AlN(0001), with three F for every four top Al atoms, Br atom (bonded to H, and to Al of the surface; donating an H bond to F) of intact adsorbed HBr, coverage 1.00 per nm² by HSE06 ΔSCF on r2SCAN+rVV10 geometries (remark: not checked against measurements; the slab has an unscreened polarization field; at best metastable, as a reacted form is lower; a bond of the surface opens) → Br 3d5/2 XPS chemical shift referenced to the Br atom bonded to H in the free HBr molecule -0.46 eV
Ru(0001), with a quarter layer of O in hcp hollows (2×2), Br atom (bonded to Ti) of intact adsorbed TiBr4, coverage 0.99 per nm² by PBEsol ΔSCF on r2SCAN+rVV10 geometries (remark: not checked against measurements; partly dissociated, with a bond stretched by over 18%; at best metastable, as a reacted form is lower; a bond of the surface opens) → ΔBE(Br 3d5/2) vs. Br bonded to Ti in TiBr4(g) (adsorbate-free surface work function Φ added) -2.36 eV
hydroxylated (001) surface of anatase TiO2 with 4.7 terminal OH groups per nm², Br atom (bonded to Hf, and to Ti of the surface; one of 4 alike) of intact adsorbed HfBr4, adsorbed at a surface density of 0.78 × 10¹⁴ per cm² by r2SCAN ΔSCF on r2SCAN+rVV10 geometries (remark: not checked against measurements; the real surface's full reconstruction is left out) → Br 3d5/2 XPS chemical shift referenced to the Br atom bonded to Hf in the free HfBr4 molecule -2.06 eV, initial-state contribution to the bromine 3d5/2 chemical shift from bromine bonded to hafnium in HfBr4 vapour -0.63 eV, final-state relaxation contribution to the Br 3d5/2 chemical shift from bromine bonded to hafnium in the free HfBr4 molecule -1.43 eV
NH-terminated TiN(111) (1 ML of NH on the sites of the next N layer), Br atom (no bond to the surface; accepting 3 H bonds from N) of reacted HBr (split into Br (with no bond to the surface) and H (on N)), adsorbed at a surface density of 1.08 × 10¹⁴ per cm² by PBEsol ΔSCF on r2SCAN+rVV10 geometries (remark: not checked against measurements; an idealized termination; other products may be lower) → ΔBE(Br 3d5/2) vs. Br bonded to H in HBr(g) (adsorbate-free surface work function Φ added) -7.20 eV
clean Mo(110), Br atom (in BrSi; bonded to Si) of reacted SiBr4 (split into BrSi (on Mo) and 3 × Br (on Mo)), adsorbed at a surface density of 0.89 × 10¹⁴ per cm² by r2SCAN ΔSCF on r2SCAN+rVV10 geometries (remark: not checked against measurements; other products may be lower; a charge-transfer final state, so the main line may lie higher) → ΔBE(Br 3d5/2) vs. Br bonded to Si in SiBr4(g) (adsorbate-free surface work function Φ added) -2.93 eV, Br 3d5/2 BE shift due to final-state effects, referenced to Br bound to Si in SiBr4 vapor (WF of the adsorbate-free surface added to the BE) -2.31 eV
bare α-Al2O3(1-102), Br atom (bonded to Al of the surface; accepting an H bond from O) of reacted HBr (split into Br (on Al) and H (on O)), coverage 0.82 per nm² by PBEsol ΔSCF on r2SCAN+rVV10 geometries (remark: not checked against measurements; other products may be lower) → Br 3d5/2 XPS chemical shift referenced to the Br atom bonded to H in the free HBr molecule -3.46 eV
hydroxylated monoclinic ZrO2(-111) surface (4.5 bridging OH/nm²), Br atom (bonded to H, and to Zr of the surface) of intact adsorbed HBr, adsorbed at a surface density of 0.75 × 10¹⁴ per cm² by HSE06 ΔSCF on r2SCAN+rVV10 geometries (remark: not checked against measurements; at best metastable, as a reacted form is lower) → Br 3d5/2 XPS chemical shift referenced to the Br atom bonded to H in the free HBr molecule -0.94 eV